DFT results

tetragonal ordered Hf0.5Zr2Ti0.5Si2 in P4/m, No. 83, (201)-oriented surface, terminated by 2 Si, with 2 Zr beneath
functional: r2SCAN meta-GGA
direction-averaged surface stress (tensile positive): 1.4 N/m

Nb2RhPt in I4/mmm, (112) surface, ending in Nb2RhPt over Nb2RhPt
functional: r2SCAN meta-GGA
direction-averaged surface stress (tensile positive): 2.4 N/m

tetradymite-type Sb2Te2Se, (01-18)-oriented surface, Te-terminated, with Sb beneath
functional: r²SCAN+rVV10
direction-averaged surface stress (tensile positive): 0.0 N/m

coldwellite (Pd3Ag2S), (100)-oriented surface, PdAg-terminated, with PdS beneath
functional: r2SCAN meta-GGA
direction-averaged surface stress (tensile positive): 1.1 N/m

triclinic C4H8Li2O8 in P-1, No. 2, (1-11)-oriented surface, terminated by H (out of C2H3), with HO, HO, O, C2H2 (out of C2H3) and H beneath
functional: r²SCAN+rVV10
direction-averaged surface stress (tensile positive): 0.2 N/m

hcp Y in P63/mmc, (10-11) surface, ending in Y over Y
functional: r2SCAN meta-GGA
direction-averaged surface stress (tensile positive): 0.5 N/m

rhombohedral La3Ir2 in R-3, No. 148, (0001)-oriented surface, terminated by half a layer of La, with 3 La beneath
functional: r2SCAN meta-GGA
direction-averaged surface stress (tensile positive): 1.1 N/m

Sr3Zn4Ge4 in Immm, (114) surface, ending in Ge over Ge and SrZn
functional: r2SCAN meta-GGA
direction-averaged surface stress (tensile positive): 0.4 N/m

TiCrP in P-62m, (10-10) surface, ending in Ti over P
functional: r2SCAN meta-GGA
direction-averaged surface stress (tensile positive): -0.5 N/m

tetragonal LaIr2Ge2 in P4/nmm, No. 129, (101)-oriented surface, terminated by half a layer of La, with IrGe beneath
functional: r2SCAN meta-GGA
direction-averaged surface stress (tensile positive): 1.7 N/m

orthorhombic Bi3NbO7 in C2221, No. 20, (110)-oriented surface, terminated by half a layer of O, with Bi, Bi, half a layer of O and O beneath
functional: r2SCAN meta-GGA
direction-averaged surface stress (tensile positive): -0.2 N/m

L12 Pt3Ag, (110)-oriented surface, terminated by half a layer of Pt, with PtAg beneath
functional: r2SCAN meta-GGA
direction-averaged surface stress (tensile positive): 3.4 N/m

rhombohedral Ba2Cu2IrO6 in R-3m, No. 166, (01-12)-oriented surface, BaO-terminated, with Cu beneath
functional: r2SCAN meta-GGA
direction-averaged surface stress (tensile positive): 0.0 N/m

orthorhombic ruthenium monosilicide (RuSi) in Immm, No. 71, (011)-oriented surface, Si-terminated, with Ru beneath
functional: r2SCAN meta-GGA
direction-averaged surface stress (tensile positive): 3.3 N/m

orthorhombic BaMg2O3 in Immm, No. 71, (011)-oriented surface, terminated by half a layer of Ba, with O beneath
functional: r2SCAN meta-GGA
direction-averaged surface stress (tensile positive): 1.6 N/m

tetragonal TmCoGa5 in P4/mmm, No. 123, (100)-oriented surface, terminated by half a layer of Ga, with TmCoGa2 beneath
functional: r2SCAN meta-GGA
direction-averaged surface stress (tensile positive): 1.8 N/m

fergusonite lutetium orthotantalate in C2/c, No. 15, (010)-oriented surface, terminated by 2 O, with Lu beneath
functional: r2SCAN meta-GGA
direction-averaged surface stress (tensile positive): 1.3 N/m

cubic Er5Mg24 in I-43m, No. 217, (110)-oriented surface, terminated by 2 Mg, with ErMg2 beneath
functional: r2SCAN meta-GGA
direction-averaged surface stress (tensile positive): 0.3 N/m

CsCl-type RhIn in Pm-3m, No. 221, (111)-oriented surface, terminated by half a layer of In, with Rh beneath
functional: r2SCAN meta-GGA
direction-averaged surface stress (tensile positive): 1.6 N/m

AgSiF5 in C2/c, (010) surface, ending in 2 F over Ag
functional: r2SCAN meta-GGA
direction-averaged surface stress (tensile positive): 0.2 N/m

tetragonal Tm3Al2 in P42/mnm, No. 136, (101)-oriented surface, Tm-terminated, with Al beneath
functional: r2SCAN meta-GGA
direction-averaged surface stress (tensile positive): 0.9 N/m

tetragonal samarium ditelluride (SmTe2) in P4/nmm, No. 129, (001)-oriented surface, Te-terminated, with Sm beneath
functional: r²SCAN+rVV10
direction-averaged surface stress (tensile positive): 2.0 N/m

monoclinic CaTe2O5 in P21/c, No. 14, (100)-oriented surface, O-terminated, with Te beneath
functional: r2SCAN meta-GGA
direction-averaged surface stress (tensile positive): 0.2 N/m

triclinic SrAg2BiF8 in P-1, No. 2, (12-2)-oriented surface, SrAg2BiF8-terminated, with SrAg2BiF8 beneath
functional: r2SCAN meta-GGA
direction-averaged surface stress (tensile positive): 0.5 N/m